Simulation summary

[r2SCAN molecular dynamics] (110) surface of aluminum, initially bare, with 17.8 oxygen atoms added per square nanometer, recoil ejection of O from the surface, T = 0 K, cell area A = 0.90 nm², E_recoil = 10.77 eV, outward and ⊥ surface, outermost O bound to 2 substrate Al atoms, single trajectory: maximum restoring force F_max on O = 6.67 eV/Å, outward normal displacement of O at peak force = 0.98 angstrom, ejection angle from the surface normal as the O clears the surface = 14 degrees, kinetic energy of O parallel to the surface at the moment of escape = 0.04 eV, slab kinetic energy as the O atom clears the surface = 0.72 eV, maximum displacement magnitude among slab atoms when the O recoil has just cleared the surface = 0.43 angstrom